Simulation summary

compound	space group	case	functional	remark	result
hydroxylated monoclinic HfO2(-111), with 2.3 terminal OH and 2.3 bridging OH per nm²	-	reaction O-InMe2* + H2O → O-InMe(OH)* + CH4 (co-reactant's ligand exchange; following O-H* + InMe3 → O-InMe2* + CH4; the grafted In is bonded to one O and one OH of the surface), 1.31 nm² supercell	HSE06-D3(BJ)//r²SCAN+rVV10	-	calculated pre-reaction bandgap of the thin slab with surface states included 5.43 eV; E_HOMO (slab, vs. vacuum, before reaction) -7.00 eV; lowest unoccupied eigenvalue of the slab prior to the step (E_vac = 0) -1.57 eV; calculated HOMO–LUMO gap of the thin slab at the TS (including surface states) 5.67 eV; calculated E_gap (thin slab, incl. surface states, after reaction, any gas product removed) 5.71 eV; energy of the slab's highest occupied state with respect to vacuum after reaction and desorption of any gaseous byproduct -7.05 eV
alpha-Al2O3	R-3c	interstitial Au, charge 0, spin 1/2, about C1 symmetry, nucleus: Au with 3 O at 2.13 to 2.23 Å and 4 Al at 2.28 to 2.41 Å, part of the defect and with the most spin	r²SCAN on HSE06 geometries	this charge is never the stable one	spin-up minus spin-down electron count in the atom's Voronoi cell 0.229 electrons
dissociation of adsorbed CH3N(CH)CH2 into adsorbed CH3N(CH)CH and H on the Al/Ru-terminated RuAl(110) surface	-	-	RPBE//rev-vdW-DF2	-	barrier height from the adsorbed reactant to the transition state 0.57 eV
Co(tmeda)Cl adsorbed on Co/Si-terminated CoSi2(110)	-	tmeda: tetramethylethylenediamine	r²SCAN+rVV10//rev-vdW-DF2	the same calculation in rev-vdW-DF2 missed its lab check; some starts fell apart, so it may be short-lived	ΔE_f (vs. Co(s), CH4(g), NH3(g), HCl(g), H2(g)) 3.65 eV
(110) twin-boundary diffusion of interstitial H in MnP-type NiSi	-	-	PBEsol	not checked against measurements	ΔE_m ([001]) 0.29 eV; ΔE_m ([1-10]) 0.29 eV; lowest activation energy for migration along the boundary minus that in the bulk -0.04 eV; migration barrier in the easiest direction minus the bulk's, plus the segregation energy -0.09 eV
interstitial C near the interface of amorphous Al2O3 on amorphous InGaZn4O7	-	1.8 Å into the amorphous InGaZn4O7 from interface 1, bonded to 3 O at charge +4, bonded to 1 O + 2 Zn at charge 0	r2SCAN	one site in one model; shallow levels aren't counted; its depth differs with its charge	Fermi-level-independent charge state in the band gap of amorphous InGaZn4O7 4 e
GeSe2 in non-crystalline form	-	reaction Ge-Se + NH3 → Ge-NH2 + H-Se of one molecule with one Ge-Se bond, for one 2.4 Å Ge–Se bond chosen for its low-energy transition state, attacked Ge coordinated by 4 Se, leaving Se by 2 Ge, Ge–Se–Ge angle 79°	r²SCAN+rVV10	a learned potential made the glass	calculated band gap at Γ of the host cell before the molecule is added 1.28 eV; calculated cell bandgap at the Γ point with the molecule adjacent, prior to reaction 1.28 eV; calculated Γ-point electronic gap of the cell in the reaction's final state 1.31 eV
ZrO2(-111) (monoclinic, hydroxylated, bridging OH at 4.5 nm⁻²)	-	surface Zr atom (bonded to 6 O, and to F of the adsorbate; 1.6 Å below the adsorbate-free surface's top heavy atom) beside intact adsorbed SF6, coverage = 0.75/nm2	r²SCAN on r²SCAN+rVV10 geometries	-	Bader atomic charge q(Zr) in the electronic ground state 2.63 e; Bader charge on Zr in the core-hole state, including the charge of the hole 2.69 e
bare diamond(100), with symmetric dimers (2×1)	-	etch step F2(g) → 2 F (each on 1 C) (F2 breaking its F-F bond), 1.01 nm² cell	r²SCAN+rVV10	r2SCAN+rVV10's magnetism here may be an artefact	vibrational zero-point correction to the product energy with respect to the infinitely separated reactants 0.11 eV
GaSb	-	Sb-site S, q = +1, n_def = 1 × 10²⁰ cm⁻³, no scattering by free carriers	r²SCAN + T-matrix and Boltzmann transport	this method missed its lab check on dopants that give free carriers; the defect's scattering is probably a little low	drop in κ_lat at room temperature 29 %; thermal resistivity increment ΔW (300 K) 11 m K/kW
amorphous In-Zn oxide (In:Zn = 1:5)	-	Zn atom (neighbours O at 1.94, 2.02, 2.03 and 2.15 Å; nearest metal Zn at 2.84 Å; 2.38 Å from the defect) at interstitial H (charge +1; as a hydroxyl; nearest metals Zn at 2.2 Å, Zn at 2.4 Å, Zn at 2.6 Å, Zn at 2.7 Å and In at 2.8 Å)	r2SCAN	not checked against measurements; a learned potential made the glass; without the cell's charged background, about 0.2 eV higher per unit of positive charge; with the core hole its sign may differ	initial-state Zn 1s core-level shift (CLS) from the mean Zn binding energy in the defect-free film 0.36 eV; initial-state ΔBE(Zn 1s) vs. the same atom without the defect 0.21 eV
solid Er(C11H24N3)(C5H5)2 (C11H24N3 has SMILES CC(C)[N-]C(=NC(C)(C)C)NC(C)C)	-	molecular crystal, space group Pbca, 8 formula units per primitive cell	PBE0-D4//rev-vdW-DF2	the same calculation in rev-vdW-DF2 missed its lab check on differences between like compounds	static energy of sublimation ΔE_sub, phonons and molecular vibrations excluded 114.8 kJ/mol; heat of sublimation at 298 K (approximated as static energy − 2RT) 109.9 kJ/mol; D4 term of the sublimation energy excluding zero-point and thermal effects 125.6 kJ/mol
GaN	-	complex formed by N-site As and N-site As, spin magnetic moments of 1 and 0 μB in charge states +1 and 0, respectively	HSE06 + one-dimensional multiphonon theory	from an extrapolated curve; such values missed their lab check badly, and real capture can be far faster	σ_p (direct multiphonon, 300 K, q = 0) 6.1e-17 cm²; σ_p (direct multiphonon, 150 K, q = 0) 3e-17 cm²; σ_p (direct multiphonon, 450 K, q = 0) 1.3e-16 cm²; C_p (300 K, direct multiphonon capture, defect charge q = 0 before capture) 6.1e-10 cm³/s; E_a of the hole-capture cross-section σ_p(T) around 300 K (initial charge state q = 0) 0.04 eV
the gas-phase ion-pair formation e⁻ + Pt(MeCp)Me2(NH2) → Pt(MeCp)Me(NH2)⁺ + CH3⁻ + e⁻	-	-	ωB97M-V//ωB97X-D3(BJ)	not checked against measurements	thermodynamic threshold (T = 0 K) 8.12 eV
gaseous GeH2(thf)	-	name: dihydrido(tetrahydrofuran)germanium	binary-encounter-Bethe (BEB) theory on G0W0 levels//ωB97X-D3(BJ)	this method missed its lab check	total electron-impact ionization cross section at the peak 17.5 Å²
interstitial H near the interface of SiO2 on the polar faces of 4H-SiC (model 3)	-	3.1 Å into the amorphous SiO2 from interface 1, the Si face, (0001), of 4H-SiC against SiO2, bonded to 1 O at charge +1, bonded to 1 Si at charge -1	r2SCAN	one site in one model; a metastable level in HSE06; its rebonding leaves an atom further out short of a bond; the defect moves or rebonds away from this site; its depth differs with its charge; the same calculation in HSE06 missed its lab check	thermodynamic transition level ε(+1/0) relative to the 4H-SiC valence band maximum 1.62 eV